{"formula": "tetragonal Na2MgCrH6", "sg": "P4/mmm, #123", "xc": "r2SCAN", "states at the Fermi level per eV per atom of its element (Cr 3d)": 0.39, "states at the Fermi level per eV per atom of its element (H 1s)": 0.022}
{"formula": "rhombohedral V3Cr3Si2", "sg": "R32, #155", "xc": "r2SCAN", "states at the Fermi level per eV per atom of its element (V 3d)": 0.43, "states at the Fermi level per eV per atom of its element (Cr 3d)": 0.61, "states at the Fermi level per eV per atom of its element (Si 3p)": 0.062}
{"formula": "orthorhombic Y3Zn8Ga3", "sg": "Immm, #71", "xc": "r2SCAN", "states at the Fermi level per eV per atom of its element (Y 4d)": 0.84, "states at the Fermi level per eV per atom of its element (Zn 3d)": 0.011, "states at the Fermi level per eV per atom of its element (Ga 4s)": 0.039, "states at the Fermi level per eV per atom of its element (Ga 4p)": 0.25}
{"formula": "monoclinic Ag2Au4In3", "sg": "C2/m, #12", "xc": "r2SCAN", "states at the Fermi level per eV per atom of its element (Ag 4d)": 0.043, "states at the Fermi level per eV per atom of its element (Au 5d)": 0.064, "states at the Fermi level per eV per atom of its element (In 5s)": 0.098, "states at the Fermi level per eV per atom of its element (In 5p)": 0.37}
{"formula": "ZrCoAs2", "sg": "P4/nmm", "xc": "r2SCAN", "states at the Fermi level per eV per atom of its element (Zr 4d)": 0.34, "states at the Fermi level per eV per atom of its element (Co 3d)": 0.38, "states at the Fermi level per eV per atom of its element (As 4s)": 0.025, "states at the Fermi level per eV per atom of its element (As 4p)": 0.17}
{"formula": "monoclinic Cu2AuAl2", "sg": "C2/m, #12", "xc": "r2SCAN", "states at the Fermi level per eV per atom of its element (Cu 3d)": 0.057, "states at the Fermi level per eV per atom of its element (Au 5d)": 0.058, "states at the Fermi level per eV per atom of its element (Al 3p)": 0.23}
{"formula": "CaZn3", "sg": "Cmcm", "xc": "r2SCAN", "states at the Fermi level per eV per atom of its element (Ca 3d)": 0.63, "states at the Fermi level per eV per atom of its element (Zn 3d)": 0.006}
{"formula": "orthorhombic Nb4FeC2", "sg": "Cmcm, #63", "xc": "r2SCAN", "states at the Fermi level per eV per atom of its element (Nb 4d)": 0.49, "states at the Fermi level per eV per atom of its element (Fe 3d)": 0.71, "states at the Fermi level per eV per atom of its element (C 2p)": 0.086}
{"formula": "monoclinic Ba2SnGe", "sg": "P21/m, #11", "xc": "r2SCAN", "states at the Fermi level per eV per atom of its element (Ba 5d)": 0.29, "states at the Fermi level per eV per atom of its element (Sn 5s)": 0.021, "states at the Fermi level per eV per atom of its element (Sn 5p)": 0.12, "states at the Fermi level per eV per atom of its element (Ge 4s)": 0.024, "states at the Fermi level per eV per atom of its element (Ge 4p)": 0.13}
{"formula": "cubic ScPdZn3", "sg": "Pm-3m, #221", "xc": "r2SCAN", "states at the Fermi level per eV per atom of its element (Sc 3d)": 1.46, "states at the Fermi level per eV per atom of its element (Pd 4d)": 0.15, "states at the Fermi level per eV per atom of its element (Zn 3d)": 0.012}
{"formula": "SrCuGaGe2", "sg": "I-4m2", "xc": "r2SCAN", "states at the Fermi level per eV per atom of its element (Sr 4d)": 0.12, "states at the Fermi level per eV per atom of its element (Cu 3d)": 0.070, "states at the Fermi level per eV per atom of its element (Ga 4s)": 0.085, "states at the Fermi level per eV per atom of its element (Ga 4p)": 0.082, "states at the Fermi level per eV per atom of its element (Ge 4s)": 0.027, "states at the Fermi level per eV per atom of its element (Ge 4p)": 0.19}
{"formula": "tetragonal HfRh4Zn2Al", "sg": "P4/mmm, #123", "xc": "r2SCAN", "states at the Fermi level per eV per atom of its element (Hf 5d)": 0.20, "states at the Fermi level per eV per atom of its element (Rh 4d)": 0.27, "states at the Fermi level per eV per atom of its element (Zn 3d)": 0.006, "states at the Fermi level per eV per atom of its element (Al 3p)": 0.13}